Calculations on (dimethylamino)dimethyl(3,3,3-trifluoropropyl)silane adsorbed on bare Ru(0001) (1.01 nm² cell) with r²SCAN+rVV10 yield a shortest adsorbate–surface N–Ru distance (N of the adsorbate, Ru of the surface) of 2.35 Å, a relative lengthening of the molecule's most elongated Si-N bond upon adsorption of 5 % and a net molecular charge in the adsorbed state (Bader partitioning) of -0.02 e.
With r²SCAN+rVV10, we obtain for pyridine adsorbed on disordered RuO2/Ru(0001) with 3.8 OH nm⁻², a stand-in for ruthenium's native oxide (1.57 nm² cell) (remark: includes a rearrangement of the surface; one patch of a glass that a learned potential made) a shortest adsorbate–surface N–Ru distance (N of the adsorbate, Ru of the surface) of 2.05 Å and a net molecular charge in the adsorbed state (Bader partitioning) of 0.25 e.